monoclinic Al2MgN8Si3Zn2 (Pm) | r2SCAN | directionally averaged hole effective mass (harmonic mean) 0.993 m0